Ba5P4 (space group Pnma, #62) by HSE06 hybrid DFT → calculated band gap 1.6 eV